formula & space group & system & method & remark & result \\
\hline
B20 NiSi & P2$_1$3 & +4.5% shear deformation between [001] and [110] & PET-OMat-S (machine-learned potential) & - & strain energy per atom 3.625 meV atom⁻¹; shearing stress 2.260 GPa \\
trigonal Mg$_3$S$_2$Te & P$\bar{3}$m1 & [11$\bar{2}$0] axis strained by -3%, remaining dimensions unchanged & PBEsol & - & strain energy per atom 7.208 meV atom⁻¹; σ (uniaxial, tension positive) -3.985 GPa \\
monoclinic AlIn$_2$GaP$_3$Sb & Pm & ε$_{biax}$ = +1.6% in the (001) plane & r2SCAN & - & strain energy per atom 5.863 meV atom⁻¹; average in-plane stress (tensile positive) 2.285 GPa \\
tetragonal Au$_2$SnSb (gold tin antimonide) & P4/mmm & under uniaxial strain of -1.6% in the [110] direction & PET-MAD-S 1.6 (machine-learned potential) & - & strain energy per atom 2.339 meV atom⁻¹; σ (uniaxial, tension positive) -2.010 GPa \\
rhombohedral Sn$_7$S$_2$Se$_2$Te$_3$ & R$\bar{3}$m & ε$_{biax}$ = +2.4% in the (0001) plane & PET-OMat-S (machine-learned potential) & - & strain energy per atom 5.902 meV atom⁻¹; average in-plane stress (tensile positive) 1.276 GPa \\
HfSnSe4 & P-3m1 & +2% biaxial strain in the (0001) plane, other dimensions held & r2SCAN+rVV10 & - & strain energy per atom 9.167 meV atom⁻¹; average in-plane stress (tensile positive) 2.736 GPa \\
monoclinic BaAg$_2$GeSSe$_3$ & Cm & under uniaxial strain of -0.75% in the [100] direction & SevenNet-0 (machine-learned potential) & - & strain energy per atom 0.072 meV atom⁻¹; σ (uniaxial, tension positive) -0.114 GPa \\
tetragonal Ni$_3$Pt$_4$Cu intermetallic & P4/mmm & under uniaxial strain of +2% in the [001] direction & PET-OMat-S (machine-learned potential) & - & strain energy per atom 2.215 meV atom⁻¹; σ (uniaxial, tension positive) 2.644 GPa \\
cubic TiCo$_7$ intermetallic & Fm$\bar{3}$m & ε$_{biax}$ = -1.5% in the (001) plane & SevenNet-0 (machine-learned potential) & - & strain energy per atom 2.876 meV atom⁻¹; average in-plane stress (tensile positive) -2.904 GPa \\
trigonal CoNiV$_2$Sb$_4$ (cobalt nickel vanadium antimonide) & P$\bar{3}$m1 & ε$_{biax}$ = +1.5% in the (0001) plane & PET-OMAD-S (machine-learned potential) & - & strain energy per atom 3.743 meV atom⁻¹; average in-plane stress (tensile positive) 2.253 GPa \\
monoclinic K$_2$PbCl$_4$ (potassium lead chloride) & C2/m & ε$_{biax}$ = -1.6% in the (001) plane & PBEsol & - & strain energy per atom 1.851 meV atom⁻¹; average in-plane stress (tensile positive) -0.453 GPa \\
tetragonal Ta$_4$VMn$_5$ intermetallic & P4/mmm & ε$_{biax}$ = +2% in the (001) plane & PET-OMat-S (machine-learned potential) & - & strain energy per atom 15.92 meV atom⁻¹; average in-plane stress (tensile positive) 8.964 GPa \\
rhombohedral MgZn$_4$Se$_2$Te$_3$ & R3m & under uniaxial strain of +2% in the [11$\bar{2}$0] direction & MACE-MPA-0 (machine-learned potential) & - & strain energy per atom 1.785 meV atom⁻¹; σ (uniaxial, tension positive) 1.003 GPa \\
tetragonal CrCo$_8$ intermetallic & I4/mmm & [100] axis strained by +2.4%, remaining dimensions unchanged & MEAM (force field) & - & strain energy per atom 5.697 meV atom⁻¹; σ (uniaxial, tension positive) 6.654 GPa \\
rock-salt ZnO & Fm-3m & -1.5% uniaxial strain along [111] & rigid-ion Morse (force field) & - & strain energy per atom 1.935 meV atom⁻¹; σ (uniaxial, tension positive) -4.527 GPa \\
BaCaSr2Zn2Bi4 & Cm & +3% biaxial strain in the (001) plane, other dimensions held & PBEsol & - & strain energy per atom 14.47 meV atom⁻¹; average in-plane stress (tensile positive) 2.288 GPa \\
Ca4Mg4Si3Ge & I4mm & +1.5% biaxial strain in the (001) plane, other dimensions held & PET-MAD-S 1.6 (machine-learned potential) & - & strain energy per atom 3.832 meV atom⁻¹; average in-plane stress (tensile positive) 1.698 GPa \\
NiAl4 & I4/m & +2.4% biaxial strain in the (001) plane & PET-OMat-S (machine-learned potential) & - & strain energy per atom 6.919 meV atom⁻¹; average in-plane stress (tensile positive) 3.168 GPa \\
orthorhombic Ta$_3$N$_5$ (tantalum nitride) & Cmcm & [001] axis strained by +3%, remaining dimensions unchanged & PET-OMat-S (machine-learned potential) & - & strain energy per atom 12.98 meV atom⁻¹; σ (uniaxial, tension positive) 10.27 GPa \\
trigonal Hf$_2$CN$_4$ & P$\bar{3}$m1 & ε$_{biax}$ = +2% in the (0001) plane & HSE06 & doubtful & strain energy per atom 9.539 meV atom⁻¹ \\
orthorhombic CsRb$_2$CdF$_5$ (cesium rubidium cadmium fluoride) & Immm & ε$_{biax}$ = -1.5% in the (100) plane & r2SCAN & - & strain energy per atom 2.934 meV atom⁻¹; average in-plane stress (tensile positive) -1.274 GPa \\
HfZr3S3Se5 & Cm & +4.5% shear strain between [010] and [100] & r2SCAN+D3(BJ) & - & strain energy per atom 1.773 meV atom⁻¹; shearing stress 0.512 GPa \\
monoclinic ZrSe$_3$ (zirconium selenide) & P2$_1$/m & under uniaxial strain of +0.8% in the [001] direction & rev-vdW-DF2 & - & strain energy per atom 0.155 meV atom⁻¹; σ (uniaxial, tension positive) 0.320 GPa \\
hexagonal Fe$_2$Ni$_7$ intermetallic & P$\bar{6}$2m & ε$_{biax}$ = +2.4% in the (10$\bar{1}$0) plane & EAM (force field) & - & strain energy per atom 10.68 meV atom⁻¹; average in-plane stress (tensile positive) 5.979 GPa \\